{"formula": "LaYbH2O4", "sg": "Pm, monoclinic", "case": "(100) biaxial strain, ε = -0.8%", "xc": "HSE06", "longest Yb bond length in the first coordination shell [Å]": 2.433, "out-of-plane strain normal to (100) [%]": 0.756}